First-principles data

Q: What does DFT-r2SCAN give for NaMn3AsTe2 [P21/m]?
A: The density is 4.46 g/cm³ and the cohesive energy is 3.25 eV/atom.

Q: What does DFT-r2SCAN give for BiSeBr [Pnma]?
A: The net moment is 0.00 μB/atom.

Task: estimate the DFT-PBE result for tetragonal zinc beryllium sulfide (ZnBeS2) [P41212].
Answer: density 3.21 g/cm³, energy above competing phases 62 meV/atom and cohesive energy 3.62 eV/atom

Task: estimate the DFT-r2SCAN result for monoclinic lithium nickel niobium oxide (Li3Ni3NbO8) [C2/m].
Answer: volume 9.5 Å³/atom

Q: What does r²SCAN+U give for orthorhombic potassium iron palladium fluoride (KFePdF6) [Pnma]?
A: The calculated band gap is 2.22 eV.

Q: What does DFT-r2SCAN give for Ti3Fe3Ge2Si [P-62m]?
A: The energy of formation is -0.57 eV/atom.

Q: What does DFT-r2SCAN give for full-Heusler Ni2MnSn?
A: The density is 8.86 g/cm³, the energy above competing phases is 10 meV/atom, the cohesive energy is 4.19 eV/atom and the states at Fermi level is 0.50 per eV per atom.

Task: estimate the DFT-PBEsol result for orthorhombic europium carbodiimide [Pnnm].
Answer: energy to lift an f electron into the empty bands, in the Hubbard-I limit 2.2 eV

Q: What does DFT-r2SCAN give for trigonal lithium calcium copper phosphide (LiCaCu2P2) [P-3m1]?
A: The density is 4.26 g/cm³, the cohesive energy is 3.77 eV/atom and the states at Fermi level is 0.428 per eV per atom.

Task: estimate the DFT-r2SCAN result for trigonal manganese nickel platinum antimonide (Mn3Ni2PtSb3) [P3m1].
Answer: net moment 1.37 μB/atom

Task: estimate the DFT-r2SCAN result for tetragonal MnIrPt intermetallic [P4mm].
Answer: calculated band gap 0.00 eV

Task: estimate the DFT-r2SCAN result for monoclinic CuSi4P3 [Cm].
Answer: volume 18.4 Å³/atom

Q: What does DFT-HSE06 give for cubic barium titanium rhenium oxide (Ba2TiReO6) [Fm-3m]?
A: The largest atomic moment is 1.36 μB, the magnetisation is 0.00 T and the lead of parallel spins over the best other order is -128 meV per magnetic atom.

Task: estimate the DFT-HSE06 result for cubic rubidium protactinium sulfide (RbPaS3) [Pm-3m].
Answer: calculated band gap 2.10 eV

Task: estimate the r²SCAN+rVV10 result for Na2CoSiO4 [Pc].
Answer: largest atomic moment 2.42 μB, magnetisation 0.00 T and lead of parallel spins over the best other order -1 meV per magnetic atom
Experimentally, Na2CoSiO4 (phase not stated) has an ordered moment of 2.7 μB (for Co, 1.2 K).

Q: What does r²SCAN+rVV10 give for orthorhombic radium aluminum telluride (RaAl2Te4) [Cccm]?
A: The net moment is 0.00 μB/atom.

Task: estimate the r²SCAN+U result for tetragonal FeIF [P42/mmc].
Answer: net moment 0.00 μB/atom

Task: estimate the DFT-r2SCAN result for orthorhombic potassium vanadium oxide (KV2O4) [Pmmn].
Answer: energy of formation -2.54 eV/atom

Task: estimate the DFT-PBE result for V2CoB6 [P6/mmm].
Answer: volume 7.6 Å³/atom

Task: estimate the DFT-r2SCAN result for monoclinic RbCaO3(O2)2 [Pm].
Answer: density 3.01 g/cm³, energy above competing phases 84 meV/atom and cohesive energy 3.48 eV/atom

Q: What does DFT-r2SCAN give for the (001) surface plane of orthorhombic calcium titanium oxide (Ca2TiO4) [Pnma]?
A: The surface energy is 1.04 J/m2.

Q: What does r²SCAN+U give for orthorhombic gadolinium chromite?
A: The net moment is 0.00 μB/atom.

Task: estimate the r²SCAN+rVV10 result for AlSiSe [R-3m].
Answer: density 3.17 g/cm³, energy above competing phases -21 meV/atom and cohesive energy 4.33 eV/atom

Task: estimate the r²SCAN+rVV10 result for rhombohedral gadolinium bismuth iodide (GdBiI6) [R3].
Answer: exfoliation energy 11.4 meV/Å²

Q: What does r²SCAN+U give for SrCoRh2O6 [P312]?
A: The calculated band gap is 0.00 eV.

Task: estimate the DFT-PBE result for ThMn12-type YFe12.
Answer: energy of formation 0.00 eV/atom

Q: What does DFT-r2SCAN give for hexagonal Ni6Ge2C [P-62m]?
A: The volume is 10.5 Å³/atom.

Q: What does DFT-r2SCAN give for rhombohedral cerium platinum aluminum germanide (CePtAl4Ge2) [R-3m]?
A: The density is 6.04 g/cm³, the energy above competing phases is -70 meV/atom, the cohesive energy is 4.72 eV/atom and the states at Fermi level is 0.25 per eV per atom.

Task: estimate the DFT-HSE06 result for InGe3Te [P-3m1].
Answer: calculated least direct gap 0.40 eV

Q: What does DFT-r2SCAN give for Cm2O2(CN2) [P-3m1]?
A: The bulk modulus is 115 GPa.

Task: estimate the DFT-r2SCAN result for orthorhombic potassium copper carbide (K3CuC4) [Ibam].
Answer: electronic permittivity by r2SCAN 2.83

Task: estimate the DFT-r2SCAN result for tetragonal Y2MgS3F2 [I4/mmm].
Answer: energy of formation -2.88 eV/atom